{"formula": "ZnBiTe", "sg": "Pmn2₁, orthorhombic", "case": "using the NiBiTe cell parameters", "xc": "BEEF-vdW", "remark": "doubtful", "density of states within about 0.2 eV of the Fermi level [states/eV per atom]": 0.434}
{"formula": "Na2InGaS4", "sg": "I-4", "xc": "r2SCAN", "hole mass (harmonic mean over directions) [m_e]": 0.709}